First-principles data

r²SCAN predicts that Ni2TiSi in Fm-3m has a magnetic moment of 0.00 μB per atom.